Calculations on aqueous [Cd(C4H4O6)(H2O)5] (capped trigonal prismatic, singlet, ligand bound by 1 alcohol OH and 1 carboxyl O, protonated at alcohol O and coordinated alcohol O; ligand, in any protonation state: L-tartrate) with B3LYP-D4/C-PCM with no outer waters yield a Cd–O(carboxyl) distance of 2.354 Å, a bond length from Cd to the ligand's alcohol OH of 2.400 Å, a d_min(Cd–OH2) of 2.361 Å and a longest Cd–OH2 bond length of 2.423 Å.

With B3LYP-D4/C-PCM with no outer waters, we obtain for [Cd(C2H3O2)(H2O)6]+ in aqueous media (pentagonal bipyramidal, singlet, ligand bound by 1 carboxyl O; ligand, in any protonation state: acetate) a Cd–O(carboxyl) distance of 2.249 Å, a d_min(Cd–OH2) of 2.331 Å and a longest Cd–OH2 bond length of 2.540 Å.

Calculations on [Cd(C2O4)(H2O)4]⁰(aq) (octahedral, singlet, ligand bound by 2 carboxyl O; ligand, in any protonation state: oxalate) with B3LYP-D4/C-PCM with no outer waters yield a Cd–O(carboxyl) distance of 2.274 Å, a d_min(Cd–OH2) of 2.342 Å and a longest Cd–OH2 bond length of 2.377 Å.